Relaxed structures from a DFT study of atomic Cl adsorbed on Co/Si-terminated CoSi(100) precovered with 1.3 iPr-amd per nm²

They can include metastable forms and reference structures, such as a clean host or a free molecule. Learned potentials proposed many of the starting structures, and made any amorphous part.

A slab (C16ClCo64H34N4Si64), relaxed in rev-vdW-DF2 with the first 64 atoms held:
183
Lattice="12.4992 0 0 0 12.4992 0 0 0 25" pbc="T T F"
Co 0 2.219 6
Co 6.25 2.219 6
Co 3.125 5.344 6
Co 9.374 5.344 6
Co 0 8.469 6
Co 6.25 8.469 6
Co 3.125 11.594 6
Co 9.374 11.594 6
Si 0.983 0 6.055
Si 7.232 0 6.055
Si 4.107 3.125 6.055
Si 10.357 3.125 6.055
Si 0.983 6.25 6.055
Si 7.232 6.25 6.055
Si 4.107 9.374 6.055
Si 10.357 9.374 6.055
Si 4.687 0.58 6.874
Si 10.937 0.58 6.874
Co 2.468 1.562 6.929
Co 8.718 1.562 6.929
Si 1.562 3.704 6.874
Si 7.812 3.704 6.874
Co 5.593 4.687 6.929
Co 11.842 4.687 6.929
Si 4.687 6.829 6.874
Si 10.937 6.829 6.874
Co 2.468 7.812 6.929
Co 8.718 7.812 6.929
Si 1.562 9.954 6.874
Si 7.812 9.954 6.874
Co 5.593 10.937 6.929
Co 11.842 10.937 6.929
Co 4.687 2.468 8.21
Co 10.937 2.468 8.21
Co 1.562 5.593 8.21
Co 7.812 5.593 8.21
Co 4.687 8.718 8.21
Co 10.937 8.718 8.21
Co 1.562 11.842 8.21
Co 7.812 11.842 8.21
Si 0.58 1.562 8.264
Si 6.829 1.562 8.264
Si 3.704 4.687 8.264
Si 9.954 4.687 8.264
Si 0.58 7.812 8.264
Si 6.829 7.812 8.264
Si 3.704 10.937 8.264
Si 9.954 10.937 8.264
Co 5.344 0 9.139
Co 11.594 0 9.139
Si 3.125 0.983 9.084
Si 9.374 0.983 9.084
Co 2.219 3.125 9.139
Co 8.469 3.125 9.139
Si 0 4.107 9.084
Si 6.25 4.107 9.084
Co 5.344 6.25 9.139
Co 11.594 6.25 9.139
Si 3.125 7.232 9.084
Si 9.374 7.232 9.084
Co 2.219 9.374 9.139
Co 8.469 9.374 9.139
Si 0 10.357 9.084
Si 6.25 10.357 9.084
Co 0.014 2.22 10.424
Co 6.263 2.214 10.419
Co 3.135 5.349 10.428
Co 9.389 5.347 10.427
Co 0.021 8.471 10.425
Co 6.264 8.46 10.418
Co 3.13 11.598 10.426
Co 9.389 11.586 10.426
Si 4.105 3.121 10.484
Si 10.364 3.122 10.494
Si 0.985 6.247 10.5
Si 7.238 6.246 10.487
Si 4.106 9.369 10.484
Si 10.368 9.375 10.487
Si 0.977 12.494 10.498
Si 7.234 12.495 10.479
Si 4.697 0.563 11.293
Si 10.943 0.573 11.294
Co 8.726 1.542 11.295
Co 2.465 1.561 11.341
Si 1.576 3.686 11.334
Si 7.816 3.694 11.3
Co 5.61 4.649 11.301
Co 11.868 4.643 11.335
Si 4.698 6.814 11.297
Si 10.957 6.826 11.29
Co 2.482 7.816 11.347
Co 8.737 7.806 11.32
Si 1.575 9.938 11.336
Si 7.819 9.935 11.318
Co 5.595 10.902 11.285
Co 11.861 10.895 11.341
Co 4.733 2.463 12.591
Co 10.991 2.496 12.613
Co 1.579 5.587 12.61
Co 7.853 5.611 12.611
Co 4.755 8.737 12.609
Co 11.003 8.749 12.608
Co 1.566 11.838 12.612
Co 7.832 11.851 12.585
Si 3.711 4.638 12.805
Si 9.981 4.673 12.805
Si 6.85 7.766 12.79
Si 3.701 10.9 12.801
Si 9.956 10.897 12.801
Si 6.859 1.53 12.863
Si 0.6 1.551 12.86
Si 0.617 7.811 12.866
Si 3.202 0.877 13.444
Si 9.446 0.941 13.433
Co 8.461 3.074 13.403
Co 5.327 6.174 13.398
Co 11.596 6.212 13.36
Si 9.489 7.181 13.449
Co 5.33 12.423 13.402
Co 11.561 12.459 13.376
Si 6.345 4.051 13.456
Si 3.214 7.136 13.456
Co 8.466 9.257 13.495
Si 6.321 10.323 13.474
Co 2.248 3.012 13.556
Si 0.121 4.042 13.629
Co 2.256 9.269 13.555
Si 0.12 10.294 13.641
H 10.463 4.103 15.227
H 4.179 2.779 15.311
H 4.226 9.111 15.3
H 10.464 10.259 15.277
N 2.209 3.282 15.472
N 12.469 3.864 15.454
N 2.236 9.547 15.468
Cl 7.487 9.653 15.542
N 12.488 10.102 15.465
H 11.355 0.021 15.709
H 11.423 6.311 15.751
H 4.185 11.427 15.923
H 4.169 5.115 15.961
C 3.522 3.054 16.148
C 1.115 3.608 16.144
C 11.162 4.181 16.079
C 3.56 9.365 16.137
C 1.143 9.864 16.146
C 11.181 10.39 16.107
C 11.051 11.851 16.542
H 2.977 1.008 16.625
C 11.068 5.632 16.553
H 3.11 7.293 16.602
H 10.839 2.135 16.734
C 4.16 4.322 16.725
C 4.15 10.656 16.711
H 10.018 5.893 16.765
H 10.001 12.078 16.784
H 10.996 8.365 16.876
H 5.208 4.103 16.987
H 5.185 10.464 17.03
C 3.535 1.84 17.082
C 10.631 3.155 17.085
H 9.538 3.268 17.147
C 3.623 8.149 17.069
H 4.575 1.505 17.222
H 4.678 7.868 17.214
H 9.618 9.428 17.218
C 10.716 9.387 17.168
H 11.673 12.106 17.414
H 11.662 5.843 17.455
H 3.67 4.72 17.625
H 3.605 11.076 17.568
C 1.083 3.662 17.651
C 1.125 9.929 17.654
H 0.402 4.438 18.009
H 0.467 10.726 18.01
H 3.111 2.036 18.076
H 0.737 2.697 18.052
H 11.032 3.272 18.1
H 2.07 3.86 18.067
H 3.18 8.318 18.059
H 0.755 8.977 18.062
H 2.119 10.101 18.061
H 11.103 9.59 18.174

A slab (C16ClCo64H34N4Si64), relaxed in rev-vdW-DF2 with the first 64 atoms held:
183
Lattice="12.4992 0 0 0 12.4992 0 0 0 25" pbc="T T F"
Co 0 2.219 6
Co 6.25 2.219 6
Co 3.125 5.344 6
Co 9.374 5.344 6
Co 0 8.469 6
Co 6.25 8.469 6
Co 3.125 11.594 6
Co 9.374 11.594 6
Si 0.983 0 6.055
Si 7.232 0 6.055
Si 4.107 3.125 6.055
Si 10.357 3.125 6.055
Si 0.983 6.25 6.055
Si 7.232 6.25 6.055
Si 4.107 9.374 6.055
Si 10.357 9.374 6.055
Si 4.687 0.58 6.874
Si 10.937 0.58 6.874
Co 2.468 1.562 6.929
Co 8.718 1.562 6.929
Si 1.562 3.704 6.874
Si 7.812 3.704 6.874
Co 5.593 4.687 6.929
Co 11.842 4.687 6.929
Si 4.687 6.829 6.874
Si 10.937 6.829 6.874
Co 2.468 7.812 6.929
Co 8.718 7.812 6.929
Si 1.562 9.954 6.874
Si 7.812 9.954 6.874
Co 5.593 10.937 6.929
Co 11.842 10.937 6.929
Co 4.687 2.468 8.21
Co 10.937 2.468 8.21
Co 1.562 5.593 8.21
Co 7.812 5.593 8.21
Co 4.687 8.718 8.21
Co 10.937 8.718 8.21
Co 1.562 11.842 8.21
Co 7.812 11.842 8.21
Si 0.58 1.562 8.264
Si 6.829 1.562 8.264
Si 3.704 4.687 8.264
Si 9.954 4.687 8.264
Si 0.58 7.812 8.264
Si 6.829 7.812 8.264
Si 3.704 10.937 8.264
Si 9.954 10.937 8.264
Co 5.344 0 9.139
Co 11.594 0 9.139
Si 3.125 0.983 9.084
Si 9.374 0.983 9.084
Co 2.219 3.125 9.139
Co 8.469 3.125 9.139
Si 0 4.107 9.084
Si 6.25 4.107 9.084
Co 5.344 6.25 9.139
Co 11.594 6.25 9.139
Si 3.125 7.232 9.084
Si 9.374 7.232 9.084
Co 2.219 9.374 9.139
Co 8.469 9.374 9.139
Si 0 10.357 9.084
Si 6.25 10.357 9.084
Co 0.015 2.214 10.422
Co 6.266 2.221 10.419
Co 9.388 5.344 10.425
Co 3.136 5.353 10.43
Co 0.018 8.467 10.423
Co 6.27 8.464 10.418
Co 3.132 11.587 10.425
Co 9.386 11.598 10.428
Si 7.236 0.005 10.485
Si 4.11 3.121 10.49
Si 10.359 3.121 10.483
Si 7.235 6.238 10.49
Si 0.987 6.257 10.498
Si 4.111 9.373 10.483
Si 10.363 9.37 10.485
Si 0.976 12.487 10.495
Si 4.692 0.569 11.293
Si 10.948 0.565 11.295
Co 2.477 1.536 11.303
Co 8.716 1.567 11.344
Si 1.568 3.697 11.302
Si 7.827 3.683 11.331
Co 5.614 4.637 11.332
Co 11.864 4.653 11.302
Si 4.704 6.823 11.291
Si 10.949 6.815 11.299
Co 2.486 7.821 11.35
Co 8.732 7.804 11.324
Si 1.574 9.934 11.33
Si 7.822 9.94 11.325
Co 5.6 10.914 11.288
Co 11.857 10.883 11.336
Co 4.737 2.469 12.598
Co 10.987 2.486 12.592
Co 1.604 5.619 12.617
Co 7.823 5.58 12.601
Co 10.988 8.721 12.601
Co 4.768 8.763 12.607
Co 1.568 11.835 12.603
Co 7.831 11.855 12.596
Si 3.73 4.673 12.802
Si 9.959 4.654 12.792
Si 6.864 7.772 12.801
Si 3.701 10.917 12.789
Si 9.954 10.891 12.804
Si 0.609 1.535 12.869
Si 6.856 1.547 12.866
Si 0.605 7.803 12.861
Si 3.189 0.921 13.444
Co 2.217 3.072 13.404
Co 5.338 6.206 13.363
Co 11.58 6.178 13.399
Co 5.32 12.44 13.409
Co 11.573 12.443 13.369
Si 9.466 0.907 13.457
Si 0.103 4.059 13.46
Si 9.457 7.15 13.461
Si 3.246 7.18 13.459
Co 8.463 9.257 13.507
Si 6.323 10.34 13.478
Co 8.499 3.03 13.561
Si 6.346 4.024 13.599
Co 2.254 9.283 13.556
Si 0.098 10.272 13.614
H 4.193 3.534 15.168
H 10.447 9.914 15.21
H 10.472 3.159 15.306
H 4.257 9.444 15.277
N 6.187 3.872 15.41
N 12.465 10.112 15.427
N 8.459 3.451 15.462
N 2.238 9.69 15.457
Cl 7.513 9.586 15.58
H 10.123 5.553 15.944
C 4.858 3.678 16.04
H 3.852 11.815 15.962
C 9.791 3.411 16.133
C 7.362 3.81 16.106
H 4.463 5.795 16.146
C 3.579 9.664 16.114
C 1.142 10.032 16.113
C 11.132 10.005 16.072
H 5.143 1.536 16.194
H 11.274 7.849 16.213
H 10.902 12.145 16.194
H 3.284 7.584 16.642
H 9.466 1.34 16.679
C 10.301 4.75 16.676
C 4.062 11.005 16.678
C 4.766 2.362 16.817
H 11.391 4.677 16.823
C 4.303 4.901 16.768
C 10.951 8.694 16.841
H 5.154 10.954 16.811
C 10.676 11.261 16.811
H 3.216 4.779 16.908
H 9.585 11.217 16.952
H 3.711 2.154 17.053
C 9.906 2.246 17.119
C 3.744 8.483 17.075
H 9.882 8.561 17.069
H 4.817 8.285 17.218
H 10.969 2.045 17.323
C 7.356 4.278 17.539
H 7.372 5.381 17.544
H 9.855 5.05 17.634
C 1.15 10.441 17.564
H 3.618 11.273 17.646
H 1.176 11.542 17.619
H 5.327 2.363 17.762
H 4.753 5.083 17.754
H 11.506 8.649 17.789
H 11.144 11.4 17.796
H 9.411 2.43 18.084
H 8.212 3.917 18.107
H 6.447 3.964 18.057
H 3.298 8.649 18.067
H 2.01 10.048 18.103
H 0.245 10.11 18.076

A slab (C16ClCo64H34N4Si64), relaxed in rev-vdW-DF2 with the first 64 atoms held:
183
Lattice="12.4992 0 0 0 12.4992 0 0 0 25" pbc="T T F"
Co 0 2.219 6
Co 6.25 2.219 6
Co 3.125 5.344 6
Co 9.374 5.344 6
Co 0 8.469 6
Co 6.25 8.469 6
Co 3.125 11.594 6
Co 9.374 11.594 6
Si 0.983 0 6.055
Si 7.232 0 6.055
Si 4.107 3.125 6.055
Si 10.357 3.125 6.055
Si 0.983 6.25 6.055
Si 7.232 6.25 6.055
Si 4.107 9.374 6.055
Si 10.357 9.374 6.055
Si 4.687 0.58 6.874
Si 10.937 0.58 6.874
Co 2.468 1.562 6.929
Co 8.718 1.562 6.929
Si 1.562 3.704 6.874
Si 7.812 3.704 6.874
Co 5.593 4.687 6.929
Co 11.842 4.687 6.929
Si 4.687 6.829 6.874
Si 10.937 6.829 6.874
Co 2.468 7.812 6.929
Co 8.718 7.812 6.929
Si 1.562 9.954 6.874
Si 7.812 9.954 6.874
Co 5.593 10.937 6.929
Co 11.842 10.937 6.929
Co 4.687 2.468 8.21
Co 10.937 2.468 8.21
Co 1.562 5.593 8.21
Co 7.812 5.593 8.21
Co 4.687 8.718 8.21
Co 10.937 8.718 8.21
Co 1.562 11.842 8.21
Co 7.812 11.842 8.21
Si 0.58 1.562 8.264
Si 6.829 1.562 8.264
Si 3.704 4.687 8.264
Si 9.954 4.687 8.264
Si 0.58 7.812 8.264
Si 6.829 7.812 8.264
Si 3.704 10.937 8.264
Si 9.954 10.937 8.264
Co 5.344 0 9.139
Co 11.594 0 9.139
Si 3.125 0.983 9.084
Si 9.374 0.983 9.084
Co 2.219 3.125 9.139
Co 8.469 3.125 9.139
Si 0 4.107 9.084
Si 6.25 4.107 9.084
Co 5.344 6.25 9.139
Co 11.594 6.25 9.139
Si 3.125 7.232 9.084
Si 9.374 7.232 9.084
Co 2.219 9.374 9.139
Co 8.469 9.374 9.139
Si 0 10.357 9.084
Si 6.25 10.357 9.084
Co 0.015 2.223 10.425
Co 6.258 2.21 10.424
Co 3.136 5.349 10.424
Co 9.392 5.348 10.43
Co 0.015 8.471 10.425
Co 6.271 8.461 10.417
Co 3.134 11.584 10.423
Co 9.39 11.597 10.43
Si 4.106 3.122 10.489
Si 10.357 3.121 10.49
Si 7.245 6.248 10.496
Si 0.984 6.25 10.49
Si 4.11 9.372 10.477
Si 10.359 9.368 10.493
Si 0.981 12.495 10.476
Si 7.242 12.496 10.498
Si 4.684 0.568 11.296
Si 10.959 0.559 11.333
Co 2.478 1.525 11.299
Co 8.743 1.523 11.344
Si 1.578 3.686 11.297
Si 7.817 3.71 11.284
Co 5.606 4.665 11.293
Co 11.844 4.687 11.34
Si 4.697 6.818 11.292
Si 10.961 6.811 11.335
Co 2.475 7.798 11.337
Co 8.752 7.775 11.341
Si 1.584 9.925 11.324
Si 7.822 9.96 11.291
Co 5.61 10.916 11.288
Co 11.837 10.936 11.338
Co 4.717 2.487 12.611
Co 10.955 2.462 12.594
Co 1.603 5.587 12.604
Co 7.879 5.64 12.629
Co 4.737 8.74 12.577
Co 10.971 8.714 12.607
Co 1.586 11.839 12.578
Co 7.876 11.887 12.637
Si 0.582 1.498 12.837
Si 6.829 1.533 12.776
Si 0.59 7.744 12.828
Si 6.844 7.796 12.771
Si 3.709 10.902 12.815
Si 3.731 4.654 12.86
Si 9.98 4.675 12.856
Si 9.979 10.927 12.863
Co 8.432 3.091 13.347
Co 2.203 3.038 13.399
Si 0.086 3.983 13.429
Si 6.33 4.088 13.426
Co 5.34 6.205 13.401
Co 8.441 9.341 13.36
Si 0.081 10.246 13.429
Si 6.326 10.333 13.432
Co 5.311 12.442 13.407
Si 3.199 0.912 13.458
Si 3.238 7.153 13.454
Co 2.232 9.248 13.538
Si 9.534 0.938 13.616
Co 11.624 6.106 13.583
Si 9.537 7.189 13.624
Co 11.627 12.356 13.59
H 7.868 2.29 15.066
H 7.852 8.473 15.105
N 9.457 1.056 15.44
H 0.993 5.705 15.417
N 9.423 7.213 15.449
N 11.546 0.068 15.517
N 11.536 6.271 15.517
H 0.922 11.729 15.468
Cl 2.807 9.626 15.661
H 6.881 6.373 15.878
H 6.929 0.243 15.967
C 8.353 1.879 15.996
C 8.302 8.004 16.023
H 12.185 3.714 16.122
C 10.525 0.618 16.157
C 0.267 5.814 16.236
C 10.482 6.746 16.165
H 9.63 3.615 16.319
H 11.998 9.976 16.277
C 0.222 12.019 16.263
H 1.151 1.467 16.49
H 9.563 9.726 16.454
C 7.247 1.049 16.648
C 7.172 7.153 16.6
H 7.921 3.85 16.738
H 0.901 7.841 16.724
C 8.756 3.133 16.783
C 0.123 4.418 16.85
H 6.292 7.787 16.792
H 6.374 1.688 16.855
C 8.696 9.206 16.889
H 7.852 9.914 16.899
C 12.385 10.717 16.997
C 1.014 0.547 17.081
H 1.12 4.037 17.123
C 0.906 6.84 17.178
H 2.012 0.124 17.276
H 1.962 6.565 17.32
H 0.803 10.3 17.433
H 7.446 6.661 17.546
H 7.562 0.59 17.598
C 10.512 0.823 17.653
C 10.41 6.796 17.671
H 8.969 2.938 17.842
H 11.998 4.398 17.756
H 11.634 10.83 17.793
H 10.931 1.808 17.902
H 8.919 8.943 17.931
H 0.569 0.816 18.048
H 9.492 0.777 18.044
H 9.374 6.727 18.011
H 10.97 5.973 18.118
H 10.834 7.737 18.05
H 11.107 0.07 18.169
H 0.443 6.89 18.172

A slab (C16ClCo64H34N4Si64), relaxed in rev-vdW-DF2 with the first 64 atoms held:
183
Lattice="12.4992 0 0 0 12.4992 0 0 0 25" pbc="T T F"
Co 0 2.219 6
Co 6.25 2.219 6
Co 3.125 5.344 6
Co 9.374 5.344 6
Co 0 8.469 6
Co 6.25 8.469 6
Co 3.125 11.594 6
Co 9.374 11.594 6
Si 0.983 0 6.055
Si 7.232 0 6.055
Si 4.107 3.125 6.055
Si 10.357 3.125 6.055
Si 0.983 6.25 6.055
Si 7.232 6.25 6.055
Si 4.107 9.374 6.055
Si 10.357 9.374 6.055
Si 4.687 0.58 6.874
Si 10.937 0.58 6.874
Co 2.468 1.562 6.929
Co 8.718 1.562 6.929
Si 1.562 3.704 6.874
Si 7.812 3.704 6.874
Co 5.593 4.687 6.929
Co 11.842 4.687 6.929
Si 4.687 6.829 6.874
Si 10.937 6.829 6.874
Co 2.468 7.812 6.929
Co 8.718 7.812 6.929
Si 1.562 9.954 6.874
Si 7.812 9.954 6.874
Co 5.593 10.937 6.929
Co 11.842 10.937 6.929
Co 4.687 2.468 8.21
Co 10.937 2.468 8.21
Co 1.562 5.593 8.21
Co 7.812 5.593 8.21
Co 4.687 8.718 8.21
Co 10.937 8.718 8.21
Co 1.562 11.842 8.21
Co 7.812 11.842 8.21
Si 0.58 1.562 8.264
Si 6.829 1.562 8.264
Si 3.704 4.687 8.264
Si 9.954 4.687 8.264
Si 0.58 7.812 8.264
Si 6.829 7.812 8.264
Si 3.704 10.937 8.264
Si 9.954 10.937 8.264
Co 5.344 0 9.139
Co 11.594 0 9.139
Si 3.125 0.983 9.084
Si 9.374 0.983 9.084
Co 2.219 3.125 9.139
Co 8.469 3.125 9.139
Si 0 4.107 9.084
Si 6.25 4.107 9.084
Co 5.344 6.25 9.139
Co 11.594 6.25 9.139
Si 3.125 7.232 9.084
Si 9.374 7.232 9.084
Co 2.219 9.374 9.139
Co 8.469 9.374 9.139
Si 0 10.357 9.084
Si 6.25 10.357 9.084
Co 0.015 2.221 10.424
Co 6.263 2.215 10.419
Co 3.135 5.35 10.429
Co 9.389 5.348 10.428
Co 0.021 8.471 10.425
Co 6.263 8.46 10.418
Co 3.132 11.598 10.426
Co 9.388 11.586 10.425
Si 4.106 3.121 10.484
Si 10.364 3.123 10.494
Si 0.985 6.248 10.502
Si 7.237 6.246 10.488
Si 4.106 9.369 10.485
Si 10.368 9.373 10.487
Si 0.978 12.495 10.496
Si 7.234 12.495 10.48
Si 4.698 0.563 11.294
Si 10.942 0.575 11.29
Co 8.727 1.542 11.297
Co 2.466 1.562 11.341
Si 1.578 3.687 11.334
Si 7.817 3.694 11.3
Co 11.868 4.643 11.336
Co 5.61 4.65 11.302
Si 4.697 6.815 11.299
Si 10.959 6.825 11.292
Co 8.737 7.806 11.32
Si 1.576 9.937 11.335
Si 7.819 9.935 11.318
Co 5.595 10.902 11.286
Co 11.861 10.894 11.338
Co 2.481 7.817 11.351
Co 4.735 2.464 12.591
Co 10.992 2.498 12.612
Co 1.578 5.587 12.612
Co 7.853 5.611 12.611
Co 4.754 8.738 12.612
Co 11.003 8.749 12.609
Co 1.567 11.838 12.605
Co 7.833 11.851 12.587
Si 3.712 4.641 12.804
Si 9.981 4.673 12.806
Si 6.85 7.768 12.793
Si 3.7 10.902 12.803
Si 9.956 10.899 12.799
Si 6.86 1.53 12.864
Si 0.604 1.554 12.859
Si 0.617 7.808 12.875
Si 3.204 0.877 13.447
Si 9.452 0.939 13.439
Co 8.462 3.073 13.404
Co 5.327 6.176 13.399
Co 11.595 6.208 13.365
Si 9.487 7.18 13.446
Co 5.331 12.424 13.404
Co 11.565 12.466 13.363
Si 6.346 4.052 13.456
Si 3.213 7.141 13.462
Co 8.466 9.257 13.495
Si 6.321 10.324 13.474
Co 2.253 3.014 13.556
Si 0.123 4.038 13.631
Co 2.25 9.271 13.564
Si 0.11 10.297 13.623
H 10.46 4.018 15.232
H 4.197 2.816 15.309
H 4.223 9.183 15.303
H 10.464 10.316 15.26
N 12.492 10.205 15.447
N 2.22 3.293 15.472
N 12.472 3.842 15.456
N 2.235 9.625 15.468
Cl 7.516 9.643 15.55
H 11.377 6.253 15.719
H 4.164 5.155 15.937
H 11.283 0.043 15.974
C 3.538 3.091 16.145
C 1.123 3.608 16.145
C 11.159 4.129 16.081
C 3.555 9.429 16.142
C 1.167 10.051 16.125
C 11.172 10.385 16.104
H 4.125 11.52 16.071
C 11.032 5.582 16.532
H 3.113 7.336 16.499
H 10.865 8.28 16.45
H 3.028 1.042 16.636
C 4.16 4.371 16.71
H 9.977 5.828 16.736
C 10.947 11.777 16.698
H 10.909 2.088 16.789
C 4.177 10.675 16.776
H 9.869 11.928 16.865
H 5.21 4.167 16.979
C 3.566 8.185 17.035
C 10.776 9.219 17.012
H 5.242 10.472 16.961
C 3.571 1.885 17.09
C 10.661 3.11 17.109
H 4.616 1.567 17.233
H 9.563 3.183 17.161
H 4.608 7.92 17.272
H 9.722 9.339 17.301
H 11.621 5.823 17.43
H 3.662 4.775 17.603
C 1.229 10.486 17.569
H 1.497 11.555 17.603
H 11.469 11.951 17.649
C 1.096 3.68 17.652
H 3.725 10.982 17.727
H 11.371 9.129 17.931
H 0.408 4.455 18
H 3.026 8.314 17.985
H 3.142 2.082 18.082
H 0.761 2.718 18.069
H 11.049 3.271 18.123
H 2.082 3.896 18.061
H 1.976 9.93 18.137
H 0.268 10.376 18.07

A slab (C16Co64H34N4Si64), relaxed in rev-vdW-DF2 with the first 64 atoms held:
182
Lattice="12.4992 0 0 0 12.4992 0 0 0 25" pbc="T T F"
Co 0 2.219 6
Co 6.25 2.219 6
Co 3.125 5.344 6
Co 9.374 5.344 6
Co 0 8.469 6
Co 6.25 8.469 6
Co 3.125 11.594 6
Co 9.374 11.594 6
Si 0.983 0 6.055
Si 7.232 0 6.055
Si 4.107 3.125 6.055
Si 10.357 3.125 6.055
Si 0.983 6.25 6.055
Si 7.232 6.25 6.055
Si 4.107 9.374 6.055
Si 10.357 9.374 6.055
Si 4.687 0.58 6.874
Si 10.937 0.58 6.874
Co 2.468 1.562 6.929
Co 8.718 1.562 6.929
Si 1.562 3.704 6.874
Si 7.812 3.704 6.874
Co 5.593 4.687 6.929
Co 11.842 4.687 6.929
Si 4.687 6.829 6.874
Si 10.937 6.829 6.874
Co 2.468 7.812 6.929
Co 8.718 7.812 6.929
Si 1.562 9.954 6.874
Si 7.812 9.954 6.874
Co 5.593 10.937 6.929
Co 11.842 10.937 6.929
Co 4.687 2.468 8.21
Co 10.937 2.468 8.21
Co 1.562 5.593 8.21
Co 7.812 5.593 8.21
Co 4.687 8.718 8.21
Co 10.937 8.718 8.21
Co 1.562 11.842 8.21
Co 7.812 11.842 8.21
Si 0.58 1.562 8.264
Si 6.829 1.562 8.264
Si 3.704 4.687 8.264
Si 9.954 4.687 8.264
Si 0.58 7.812 8.264
Si 6.829 7.812 8.264
Si 3.704 10.937 8.264
Si 9.954 10.937 8.264
Co 5.344 0 9.139
Co 11.594 0 9.139
Si 3.125 0.983 9.084
Si 9.374 0.983 9.084
Co 2.219 3.125 9.139
Co 8.469 3.125 9.139
Si 0 4.107 9.084
Si 6.25 4.107 9.084
Co 5.344 6.25 9.139
Co 11.594 6.25 9.139
Si 3.125 7.232 9.084
Si 9.374 7.232 9.084
Co 2.219 9.374 9.139
Co 8.469 9.374 9.139
Si 0 10.357 9.084
Si 6.25 10.357 9.084
Co 0.016 2.223 10.425
Co 6.262 2.213 10.421
Co 3.135 5.348 10.427
Co 9.388 5.34 10.427
Co 0.016 8.473 10.425
Co 6.262 8.462 10.421
Co 3.135 11.597 10.427
Co 9.388 11.589 10.427
Si 4.106 3.12 10.483
Si 10.364 3.125 10.494
Si 0.982 6.246 10.497
Si 7.233 6.247 10.49
Si 4.106 9.37 10.483
Si 10.364 9.375 10.494
Si 0.982 12.496 10.496
Si 7.233 12.497 10.49
Si 4.7 0.56 11.296
Si 10.948 0.581 11.29
Co 8.734 1.542 11.301
Co 2.469 1.563 11.341
Si 1.578 3.689 11.333
Si 7.816 3.694 11.299
Co 5.609 4.647 11.302
Co 11.867 4.651 11.337
Si 4.7 6.81 11.296
Si 10.948 6.831 11.29
Co 2.469 7.813 11.341
Co 8.734 7.791 11.301
Si 1.578 9.939 11.333
Si 7.816 9.944 11.299
Co 5.609 10.897 11.302
Co 11.867 10.9 11.337
Co 4.733 2.465 12.592
Co 11 2.507 12.615
Co 1.576 5.59 12.609
Co 7.852 5.617 12.61
Co 4.733 8.715 12.592
Co 11 8.756 12.615
Co 1.576 11.84 12.609
Co 7.852 11.867 12.61
Si 3.71 4.637 12.805
Si 9.978 4.679 12.801
Si 3.71 10.886 12.805
Si 9.978 10.928 12.801
Si 6.854 1.537 12.854
Si 0.612 1.562 12.855
Si 0.612 7.811 12.855
Si 6.854 7.787 12.854
Si 3.208 0.877 13.447
Si 9.47 0.96 13.44
Co 8.462 3.077 13.405
Co 5.329 6.17 13.398
Co 11.584 6.223 13.365
Si 3.208 7.127 13.446
Si 9.47 7.21 13.44
Co 8.462 9.327 13.405
Co 5.329 12.42 13.399
Co 11.584 12.473 13.364
Si 6.347 4.054 13.46
Si 6.347 10.303 13.46
Co 2.25 3.015 13.557
Si 0.124 4.052 13.631
Co 2.25 9.265 13.557
Si 0.125 10.302 13.63
H 10.478 4.177 15.235
H 10.478 10.429 15.235
H 4.177 2.754 15.312
H 4.176 9.001 15.312
N 2.21 3.267 15.475
N 12.475 3.875 15.458
N 2.209 9.516 15.475
N 12.475 10.125 15.458
H 11.5 0.107 15.75
H 11.498 6.356 15.75
H 4.181 5.076 15.991
H 4.182 11.323 15.992
C 1.118 3.6 16.148
C 11.181 4.233 16.085
C 1.117 9.849 16.148
C 11.181 10.484 16.085
C 3.518 3.02 16.151
C 3.517 9.268 16.151
H 2.974 0.964 16.586
C 11.134 5.688 16.557
H 2.971 7.212 16.586
C 11.135 11.939 16.557
H 10.791 2.201 16.744
C 4.163 4.276 16.747
H 10.788 8.452 16.741
C 4.164 10.522 16.748
H 10.094 5.977 16.781
H 10.096 12.228 16.781
H 5.208 4.046 17.01
H 5.209 10.292 17.011
C 3.523 1.791 17.065
C 10.617 3.228 17.095
C 3.521 8.038 17.066
C 10.616 9.478 17.093
H 4.562 1.457 17.214
H 9.528 3.377 17.156
H 4.56 7.703 17.214
H 9.527 9.63 17.155
H 11.746 5.884 17.452
H 11.747 12.134 17.452
H 3.671 4.668 17.649
H 3.672 10.914 17.65
C 1.083 3.636 17.656
C 1.082 9.885 17.656
H 0.7 2.678 18.041
H 0.427 4.43 18.022
H 0.7 8.927 18.041
H 0.426 10.679 18.022
H 3.084 1.968 18.057
H 11.022 3.332 18.11
H 2.074 3.793 18.078
H 3.082 8.215 18.057
H 11.021 9.581 18.108
H 2.073 10.043 18.078
